Computed values

Compound; Space group; System; Theory; Remark; Result
SrTe2F10; C2/c; electrons; r2SCAN + spin-orbit coupling; -; "Seebeck coefficient S at T = 600 K and doping concentration 1e+18 cm⁻³ -674 μV/K; Seebeck coefficient S at T = 600 K and doping concentration 1e+19 cm⁻³ -476 μV/K; Seebeck coefficient S at T = 600 K and doping concentration 1e+20 cm⁻³ -279 μV/K; Seebeck coefficient S at T = 600 K and doping concentration 1e+21 cm⁻³ -95 μV/K"
CsCa(NO2)3; #146; n-type carriers; r2SCAN + spin-orbit coupling; The electrons are so heavy that they may hop rather than move in bands, which the calculation assumes; "Seebeck coefficient S at T = 600 K and doping concentration 1e+18 cm⁻³ -826 μV/K; Seebeck coefficient S at T = 600 K and doping concentration 1e+19 cm⁻³ -628 μV/K; Seebeck coefficient S at T = 600 K and doping concentration 1e+20 cm⁻³ -430 μV/K; Seebeck coefficient S at T = 600 K and doping concentration 1e+21 cm⁻³ -232 μV/K"
Cu6TaNbS8; #115; p-type carriers; HSE06 + spin-orbit coupling; -; "maximum S²σ/τ at 300 K 16 ×10¹⁰ W/(m K² s); maximum S²σ/τ at 600 K 41 ×10¹⁰ W/(m K² s); maximum S²σ/τ at 900 K 54 ×10¹⁰ W/(m K² s)"
BiCuP2Se6; #148; -; r2SCAN+rVV10 and r2SCAN; -; mean LO phonon frequency ω_LO 18 meV
CdBr2; #166; temp. 300 K; r2SCAN+rVV10; -; "intragrain lattice thermal conductivity along a for a grain size of 100 nm 1.9 W/m-K; grain-interior phonon thermal conductivity parallel to b at 100 nm grain size 1.9 W/m-K; lattice thermal conductivity κ_L of an individual 100 nm crystallite along the c axis 0.42 W/m-K"
InAl4Sb5; #44; temp. 600 K; r2SCAN+rVV10; -; "median mean free path of heat carriers 230 nm; median v_g (heat carriers) 2.3 km s⁻¹; median phonon scattering time for heat-carrying modes 100 ps"
PdP3O9; #2; temp. 600 K; DFT-r2SCAN; -; "κ_L 2.4 W/m-K; lattice thermal conductivity without isotope scattering 2.4 W/m-K; polycrystalline lattice thermal conductivity (100 nm grain size) 2.0 W/m-K; thermal diffusivity due to phonons 0.94 mm²/s; C_V/V 2.51 MJ/(m³ K); anharmonic phonon line width in % of frequency (heat-capacity-weighted average) 3.7"
CaMg2As2; #164; -; DFT-r2SCAN; -; "highest phonon frequency ω_max 337 cm⁻¹; ω_LO,max at Γ 312 cm⁻¹; first moment of the normalized phonon density of states 189 cm⁻¹; Debye temperature from the mean lattice vibrational frequency 362 K; largest gap in the phonon spectrum 0 cm⁻¹; ZPE 35.1 meV/atom"
1T-PtS2; -; -; r2SCAN + spin-orbit coupling; The undoped crystal's own electrons and holes change the coefficient by 10 μV/K or more up to 10¹⁸ per cm³ at 600 K and up to 10¹⁹ at 900 K, and the second set's often at heavier doping and lower temperature too. Those values, of which some even have their sign reversed, hang on the gap, and on giving electrons and holes the same relaxation time. r2SCAN usually makes a gap too narrow. HSE06 gives these bands a gap of 1.29 eV; "Seebeck coefficient at zero doping and T = 600 K -258 μV/K; Seebeck coefficient at zero doping and T = 900 K -174 μV/K"
BaSrPtO3; #12; -; DFT-r2SCAN; -; "high-frequency relative permittivity 5.44; ionic part of the relative permittivity 9.38; n 2.33; double refraction 0.331; reflectance in the transparent region below the gap 0.160; electronic polarizability α_e 14.1 Å³ per formula unit"
monoclinic LaS2; -; n-type carriers; r2SCAN + spin-orbit coupling; The undoped crystal's own electrons and holes change the coefficient by 10 μV/K or more up to 10¹⁸ per cm³ at 900 K, and the second set's often at heavier doping and lower temperature too. Those values hang on the gap, and on giving electrons and holes the same relaxation time. r2SCAN usually makes a gap too narrow. HSE06 gives these bands a gap of 1.33 eV; "maximum S²σ/τ at 300 K 2.9 ×10¹⁰ W/(m K² s); maximum S²σ/τ at 600 K 7.9 ×10¹⁰ W/(m K² s); maximum S²σ/τ at 900 K 14 ×10¹⁰ W/(m K² s)"
Mg3N2; #167; -; DFT-r2SCAN; -; "average on-site IFC (Mg) 169 N/m; average on-site IFC (N) 199 N/m"